Simulation summary

| crystal | space group | case | method | remark | result |
|---|---|---|---|---|---|
| intermetallic TiAu₄ | I4/m, no. 87 | uniaxially strained by +1.5% along [100], zero transverse strain | HSE06 | - | calculated bandgap 0.00 eV |
| zirconium iron gallium carbide (Zr₂FeGaC) | P4/mmm, no. 123 | - | r²SCAN+rVV10 | not the ground state | heat of formation -0.52 eV/atom |
| MoTa3Co7Cu | P3m1 | - | PET-OMat-S (machine-learned potential) | - | incompressibility 210 GPa |
| Br₄Cl₂Cs₂S | I4/mmm, no. 139 | - | PBEsol | - | heat of formation -1.08 eV/atom |
| chromium niobium vanadium oxide (Cr₂NbVO₈) | Pmmm, no. 47 | - | BLYP | - | volume per atom 10.9 Å^3/atom |
| AuSn4InSb4 | P2 | at 3 GPa | r²SCAN | doubtful: this method may have relaxed the cell to another structure than the given one | volume per atom 26.4 Å^3/atom |
| thallium lithium titanium chloride (Tl₂LiTiCl₆) | P3̄m1, no. 164 | - | SevenNet-0 (machine-learned potential) | - | shear modulus (VRH average) 4.70 GPa; Young's modulus (Voigt–Reuss–Hill average) 12.30 GPa; elastic stiffness constant C11 19.49 GPa; elastic stiffness constant C12 7.91 GPa; elastic stiffness constant C13 3.54 GPa; elastic stiffness constant C33 27.11 GPa |
| vanadium molybdenum oxide (V₂MoO₈) | C2/m, no. 12 | P = 8 GPa | HSE06 | - | calculated bandgap 0.90 eV |